DFT results

Calculations on the reaction Al(Me2amd)3* → Al vacancy + Al(Me2amd)3(g) (Me2amd = N,N'-dimethylacetamidinate) at a top Al atom (originally bonded to 5 F) on amorphous-phase AlF3 (surface area of 1.39 nm² per cell) with HSE06-D3(BJ)//r²SCAN+rVV10 (remark: not checked against measurements; a state may be metastable; one site of one small amorphous model) yield a desorption energy of the volatile etch product of 3.57 eV.

With ωB97M-V//r²SCAN+rVV10, we obtain for the reaction ZrCl3* + F* → Zr vacancy + ZrFCl3(g) at a top Zr atom (originally bonded to 6 F) on (-111) surface of β-ZrF4 (surface area of 1.80 nm² per cell) (remark: not checked against measurements; a state may be metastable) a desorption energy of the volatile etch product of 2.10 eV.

With RPBE//r²SCAN+rVV10, we obtain for the reaction Al(acac)* + 2 F* → Al vacancy + AlF2(acac)(g) at a top Al atom (originally bonded to 2 O and 2 F) on amorphous Al2O3 with 7.2×10¹⁴ F atoms/cm² (surface area of 1.11 nm² per cell) (remark: not checked against measurements; one patch of a glass that a learned potential made; the surface is metastable, as it has a lower form) a desorption energy of the volatile etch product of 0.67 eV.

Calculations on the reaction Hf(CH3)4* → Hf vacancy + Hf(CH3)4(g) at a top Hf atom (originally bonded to 6 F) on amorphous-phase HfF4 (surface area of 1.39 nm² per cell) with rev-vdW-DF2//r²SCAN+rVV10 (remark: not checked against measurements; one site of one small amorphous model) yield a desorption energy of the volatile etch product of 1.30 eV.

With r²SCAN+rVV10, we obtain for the reaction Hf(py)* + 4 F* → Hf vacancy + HfF4(py)(g) (py = pyridine) at a top Hf atom (originally bonded to already come out onto the surface, 6.3 Å from its site, and has 6 F) on fluorinated monoclinic HfO2(-111), with 18.3 F per nm² (in a rebuilt form of the surface, 1.31 nm² cell) (remark: not checked against measurements; the surface has many rebuilt forms, and lower ones may exist; the surface is metastable, as it has a lower form) a desorption energy of the volatile etch product of 3.53 eV.

Calculations on the reaction Ga(CH3CN)* + 3 F* → Ga vacancy + GaF3(CH3CN)(g) at a top Ga atom (originally bonded to 3 F and 2 O) on (010) surface of fluorinated β-Ga2O3, 11.6 F atoms/nm² (surface area of 1.37 nm² per cell) with HSE06-D3(BJ)//r²SCAN+rVV10 (remark: not checked against measurements; the surface is metastable, as it has a lower form) yield a desorption energy of the volatile etch product of 4.65 eV.